Calculated properties

formula	space group	case	theory	result
Rh3Te2	Cmcm	(110) facet	DFT-r2SCAN	E_surf 0.67 J m-2
NdThP3Se	P21/m	(001) surface	DFT-r2SCAN	E_surf 0.37 J m-2
LiMgHfPd	P4/nmm	-	DFT-r2SCAN	net magnetic moment μ 0.00 μB/atom
Os4ZrLa	P63mc	(10-10) facet	DFT-PBE	work function φ 3.10 eV
GaSb:Be ([Be] = 10^20.68 cm⁻³, growth temperature 700 °C, anion share 0.92)	-	-	HSE (33% exact exchange) defect energies in mass action	log₁₀ of the hole density in cm⁻³ 20.51; chemical potential excess over saturation 0.242 eV
BaAg2SnS4	I222	-	r2SCAN+rVV10	ΔEf -0.93 eV atom⁻¹
Pd4Te	Cmcm	(010) surface	learned potential, on a structure that it relaxed and DFT didn't	adsorption energy of atomic oxygen with the structure optimized and evaluated by a machine-learning potential 2.59 eV; adsorption energy E_ads of OOH (structure optimized and energy computed with a machine-learning interatomic potential) 4.85 eV; oxygen adsorption energy minus OOH adsorption energy, relaxed and evaluated with a machine-learning interatomic potential -2.26 eV
WC/HfO2(2.3 nm)/SiO2(0.5 nm) MOS structure whose oxygen plane contains 3 N	-	-	VASP (PBE)	Vth 0.184 V; common logarithm of the gate leakage current per unit area -4.43 A/cm²; effective work function of the gate electrode (Φm,eff) 4.39 eV
Cd2GeI6	R-3m	-	optB86b-vdW	mass per unit volume 5.46 g/cc; energy relative to competing phases 0 meV/atom
InAsO4	Cmcm	-	r2SCAN+rVV10	electron DOS mass 0.30 m_e; m*e along the lightest axis 0.28 m_e; electron effective mass in the heaviest direction 0.34 m_e; vertical energy gap from the conduction band edge to the next band up 3.31 eV; density of states effective mass of holes mdh 2.29 m_e; hole effective mass in the lightest direction 0.94 m_e
TaTiC2	R-3m	(10-14) facet	RPBE	E_ads(Cl) from RPBE -0.77 eV; RPBE adsorption energy of OH -0.26 eV; RPBE adsorption energy of Cl relative to that of OH -0.51 eV
Ta2SiB2	Cmcm	no spin	r2SCAN+rVV10	mass per unit volume 11.28 g/cc; cohesive energy Ec 7.33 eV atom⁻¹; DOS at the Fermi level 0.38 per eV per atom
CdBeSi2Se6	C222	-	r2SCAN+rVV10	theoretical direct band gap 2.33 eV
IrSi	P63/mmc	-	DFT-PBE	theoretical band gap 0.00 eV
Sn2Ba	P-3m1	(01-11) facet	DFT-PBE	work function φ 3.62 eV
ThNa2Te3	C2/c	-	r2SCAN+rVV10	V/N 32.5 Å³ per atom